Calculated properties

hydroxylated α-cristobalite SiO2(101) (single silanols, 4.9 OH/nm²), band of the O-H stretch of OH bonded to Hf (the highest in wavenumber of 3 such; one mode per cell) at the reacting site before the step Hf-O-H* + ZnEt2 → Hf-O-ZnEt* + C2H6 (earlier: HfCl4 binds at O-H and loses Cl as HCl, then H2O replaces the grafted group's Cl with OH, releasing HCl (three times)), in-plane cell area of 1.6 nm² by PBEsol (remark: such values missed their lab check in r2SCAN+rVV10) => harmonic wavenumber 3828 cm-1